Computed values

* monoclinic MgHg3S2Te2 in Pm, under biaxial strain of +0.8% in the (001) plane: SevenNet-l3i5 (machine-learned potential) softest optical mode frequency at q = 0 (negative if unstable) 11.66 1/cm
* orthorhombic CaMg2PdPt in Cmcm: DFT (PBEsol) softest optical mode frequency at q = 0 (negative if unstable) 50.86 1/cm